At the r2SCAN+rVV10 level, tetragonal (P42/nmc) Hf0.5Zr0.5O2 with Sn on 37.5% of the cation sites (stress-free, one quasi-random Sn12Hf10Zr10O64 cell) shows a mean Bader net atomic charge on tin of 2.59 e, a mean Bader net atomic charge on hafnium of 2.74 e, a mean Bader net atomic charge on zirconium of 2.70 e and a mean Bader net atomic charge on oxygen of -1.34 e.
At the LAK on r2SCAN geometries level, an O atom (bonded to 3 Ga; to 2 Ga and 1 Zn without the defect; 1.52 Å from the defect) at an O vacancy holding one H (charge +1; as H on metal; the missing O was bonded to 3 Ga; nearest metals Ga at 1.6 Å, Ga at 2.1 Å, Ga at 2.7 Å, Ga at 2.8 Å and In at 3.3 Å) in non-crystalline InGaZnO₄ formed by cooling at 3 kelvin per picosecond (remark: such values missed their lab check; a learned potential made the glass; includes a lasting rearrangement of the glass) shows a ¹⁷O NMR quadrupolar coupling parameter C_Q of 4.97 MHz.
According to HSE06, a Hf atom (bonded to 5 O at 1.97 to 2.17 Å; 2.3 Å from the defect's centre; 1.2 Å into the monoclinic HfO2 from the interface) at an O vacancy (charge +2; 0.5 Å into the monoclinic HfO2 from the interface) in a stack of (001)-oriented monoclinic HfO₂ on amorphous SiO₂ (remark: one small model of the interface; atoms move off their sites) has a ground-state IAO charge of Hf of 1.61 e.
According to r2SCAN with HSE06 band edges + a polaron self-interaction correction, Bi on Si's site in alpha-quartz SiO2 (P3221) (remark: spin-orbit coupling matters here, and is left out; may be too deep; a charge may not be stable; the host's gap may be too narrow; this method missed its lab check) has a (0/−) thermodynamic transition level above the valence band edge of 3.63 eV and a (0/−) thermodynamic transition level below the conduction band edge of 4.16 eV.
At the ωB97M-V//ωB97X-D3(BJ) level, gaseous RuS3 (name: ruthenium trisulfide) shows an anion relaxation energy (E_relaxed − E_neutral geometry) of -0.18 eV.
According to ωB97X-D3(BJ), gaseous CF3NO⁻ (doublet, anion of: trifluoronitrosomethane) has a ZPVE of 0.534 eV, a minimum harmonic frequency ω_min of 122 cm^-1 and a highest ν_harm of 1334 cm^-1.
At the scalar-relativistic LDA level, an isolated pair of neutral Nb and Os atoms (lowest electronic state found, head-on collision, by centre-of-mass energy) (remark: not checked against measurements; lacks spin-orbit coupling, which matters here) shows a minimum internuclear distance at a collision energy of 1 eV of 1.578 angstrom, a minimum internuclear distance at a collision energy of 3 eV of 1.549 angstrom, a minimum internuclear distance at a collision energy of 10 eV of 1.473 angstrom, a minimum internuclear distance at a collision energy of 30 eV of 1.345 angstrom and a minimum internuclear distance at a collision energy of 100 eV of 1.146 angstrom.
According to RPBE, Al in place of Si at the MoSi₂(110) (tetragonal) / TiN(111) (Ti-terminated) coincidence interface (one solute atom per 0.71 nm², matched at 4:9 surface cells, rotated by 0.1°, TiN strained by 0.9% and 0.6%) (remark: the same calculation in r2SCAN missed its lab check; an idealized interface, with no sites tried inside the TiN; the conductor would break within itself first) has a Rice-Wang strengthening energy per solute atom (positive = strengthening, negative = embrittling), solute remaining on the MoSi₂ surface of -0.28 eV.